compound, space group, theory, result, experiment
CuAuGe, Pnma, r²SCAN, mass per unit volume 11.19 g/cm3; signed distance to the hull of all other phases (positive above) 115 meV atom⁻¹; cohesive energy 3.65 eV atom⁻¹; total density of states (TDOS) at E_F 0.26 per eV per atom, -
NiIn2O5, P-1, r2SCAN+U, mass per unit volume 6.40 g/cm3; signed distance to the hull of all other phases (positive above) 121 meV atom⁻¹; total density of states (TDOS) at E_F 0.29 per eV per atom, -
CoGaTaS5, P-3m1, r2SCAN+rVV10, mass per unit volume 5.39 g/cm3; signed distance to the hull of all other phases (positive above) 55 meV atom⁻¹; cohesive energy 4.80 eV atom⁻¹; total density of states (TDOS) at E_F 0.30 per eV per atom, -
Fe2OsAl, P42/mmc, r²SCAN, mass per unit volume 10.56 g/cm3; signed distance to the hull of all other phases (positive above) 51 meV atom⁻¹; cohesive energy 5.45 eV atom⁻¹; total density of states (TDOS) at E_F 0.45 per eV per atom, -
InGe2, P-3m1, r²SCAN, mass per unit volume 5.84 g/cm3; cohesive energy 3.34 eV atom⁻¹; total density of states (TDOS) at E_F 0.21 per eV per atom, -
bridgmanite (magnesium metasilicate), Pnma, r²SCAN, mass per unit volume 4.10 g/cm3; signed distance to the hull of all other phases (positive above) 201 meV atom⁻¹; cohesive energy 5.85 eV atom⁻¹, "density = 4.1 g/cm³ (bridgmanite, GdFeO3-type perovskite)"
half-Heusler VNiSb, -, r²SCAN, mass per unit volume 7.61 g/cm3; signed distance to the hull of all other phases (positive above) 36 meV atom⁻¹; cohesive energy 4.18 eV atom⁻¹; total density of states (TDOS) at E_F 0.59 per eV per atom, -
Ta3B, Pmmn, r²SCAN, mass per unit volume 15.66 g/cm3; signed distance to the hull of all other phases (positive above) 21 meV atom⁻¹; cohesive energy 7.96 eV atom⁻¹; total density of states (TDOS) at E_F 0.64 per eV per atom, -
Y3CuO5, Pbam, r²SCAN, mass per unit volume 5.22 g/cm3; signed distance to the hull of all other phases (positive above) 119 meV atom⁻¹; cohesive energy 6.58 eV atom⁻¹, -
ScAlSiO5, Pbca, r²SCAN, mass per unit volume 2.96 g/cm3; signed distance to the hull of all other phases (positive above) 76 meV atom⁻¹; cohesive energy 6.63 eV atom⁻¹, -
δ′-NbN, P63/mmc, r²SCAN, mass per unit volume 8.33 g/cm3; cohesive energy 6.92 eV atom⁻¹; total density of states (TDOS) at E_F 0.172 per eV per atom, "NbN (NaCl type, Fm-3m): density = 8.4 g/cm³; NbN (phase not stated): cohesive energy = 7.51 eV per atom"
Hf3O4, P-6m2, r²SCAN, mass per unit volume 9.04 g/cm3; signed distance to the hull of all other phases (positive above) 330 meV atom⁻¹; cohesive energy 7.29 eV atom⁻¹; total density of states (TDOS) at E_F 0.21 per eV per atom, -
InAlO, Imma, r²SCAN, mass per unit volume 5.00 g/cm3; signed distance to the hull of all other phases (positive above) 699 meV atom⁻¹; cohesive energy 4.08 eV atom⁻¹; total density of states (TDOS) at E_F 0.21 per eV per atom, -
LuMgFe8B2, P6/mmm, r²SCAN, mass per unit volume 7.32 g/cm3; signed distance to the hull of all other phases (positive above) 95 meV atom⁻¹; cohesive energy 4.74 eV atom⁻¹; total density of states (TDOS) at E_F 0.45 per eV per atom, -
BaAg2MnO6, P1, r²SCAN, mass per unit volume 5.64 g/cm3; signed distance to the hull of all other phases (positive above) 37 meV atom⁻¹; cohesive energy 4.16 eV atom⁻¹; total density of states (TDOS) at E_F 0.22 per eV per atom, -
CuInXeBr4, P3, r2SCAN+rVV10, mass per unit volume 4.80 g/cm3; signed distance to the hull of all other phases (positive above) 21 meV atom⁻¹; cohesive energy 2.49 eV atom⁻¹, -
Li7PS2, R-3, r²SCAN, mass per unit volume 1.09 g/cm3; signed distance to the hull of all other phases (positive above) 257 meV atom⁻¹; cohesive energy 3.00 eV atom⁻¹, -
Ti3RuGa2Ge3, P-421m, r²SCAN, mass per unit volume 6.59 g/cm3; signed distance to the hull of all other phases (positive above) 298 meV atom⁻¹; cohesive energy 4.48 eV atom⁻¹; total density of states (TDOS) at E_F 0.63 per eV per atom, -
Ag2PdAl, P2/m, r²SCAN, mass per unit volume 9.19 g/cm3; signed distance to the hull of all other phases (positive above) 59 meV atom⁻¹; cohesive energy 3.76 eV atom⁻¹; total density of states (TDOS) at E_F 0.28 per eV per atom, -
Mn2CoZn, Fm-3m, r²SCAN, mass per unit volume 7.51 g/cm3; signed distance to the hull of all other phases (positive above) 41 meV atom⁻¹; cohesive energy 3.31 eV atom⁻¹; total density of states (TDOS) at E_F 0.43 per eV per atom, -
TiIrF5, Cmmm, r2SCAN+U+rVV10, mass per unit volume 4.87 g/cm3; signed distance to the hull of all other phases (positive above) 130 meV atom⁻¹; total density of states (TDOS) at E_F 0.12 per eV per atom, -
PdTiS2, C2/m, r2SCAN+rVV10, mass per unit volume 5.48 g/cm3; signed distance to the hull of all other phases (positive above) 40 meV atom⁻¹; cohesive energy 5.01 eV atom⁻¹; total density of states (TDOS) at E_F 0.37 per eV per atom, -
TiVAl4, I41md, r²SCAN, mass per unit volume 3.81 g/cm3; cohesive energy 4.31 eV atom⁻¹; total density of states (TDOS) at E_F 0.56 per eV per atom, -
CrOsTcO6, R3, r2SCAN+U, mass per unit volume 7.14 g/cm3, -